DFT results

trigonal ordered Hg0.5Zn0.5S (space group No. 156), ordered, space group P3m1, 12% unlike pairs by PBEsol => calculated density 6.163 g/cm³, average nearest-neighbor distance ⟨dNN⟩ 2.400 Å, a-axis length 3.946 Å, length of lattice vector c 26.38 Å
orthorhombic CoSb2 by PBE => average volume per atom 20.4 Å³ per atom
tetragonal Ca3Hg2 (space group No. 127) by r2SCAN (remark: doubtful: it includes the strain energy of another functional's geometry) => E_form -0.51 eV/atom; vs measured: formation enthalpy = -239 kJ/mol (298 K, Knudsen effusion mass spectrometry)
FePtNi2 (space group Pmm2) by MACE-MPA-0 (machine-learned potential) => isotropic shear modulus μ (Hill approximation) 96.10 GPa, Young's modulus E in the Hill approximation 250.6 GPa, Poisson's ratio (Hill) 0.304, vL (polycrystal) 5.284 km s⁻¹, transverse sound velocity vt of the polycrystalline aggregate 2.806 km s⁻¹, θD from elastic constants 402.0 K
InBNP (space group Pmm2) by vdW-DF-C09 (remark: doubtful: it includes the strain energy of another functional's geometry) => E_form 0.52 eV/atom
L21 AlTaFe2 by PBEsol => average volume per atom 12.5 Å³ per atom
tetragonal Ag5FCl4 (space group No. 139), under biaxial strain of +2% in the (100) plane by PET-OMAD-S (machine-learned potential) => average volume per atom 20.6 Å³ per atom
orthorhombic ordered W0.25Mo0.75S2 (space group No. 44), under biaxial strain of -0.5% in the (010) plane by GFN1-xTB (tight binding) (remark: doubtful: it relaxed to a cell whose proportions differ from the given one's by over 8%) => hole eff. mass (directional harmonic avg.) 0.975 m0, strain energy 0.545 meV atom⁻¹, average of the two in-plane principal stresses (tension taken as positive) -1.011 GPa
Co4B3 (space group C2/c), +1% uniaxial strain along [001] by r2SCAN => total magnetic moment per atom 0.54 μ_B/atom
orthorhombic ordered InP0.8Sb0.2 (space group No. 44) by GFN1-xTB (tight binding) (remark: without LO-TO splitting) => top zone-centre optical mode 344 1/cm
chalcopyrite ZnSiAs2 (space group I-42d) by PBEsol (remark: doubtful) => mean electronic dielectric constant ε∞ 13.07, orientationally averaged refractive index in the long-wavelength limit 3.615; vs measured: electronic permittivity = 10.308 (in the basal plane), refractive index = 3.19 (chalcopyrite, at 10600 nm)
Y4GaN5 (space group R3m) by SCAN (remark: doubtful) => hole eff. mass (directional harmonic avg.) 6.421 m0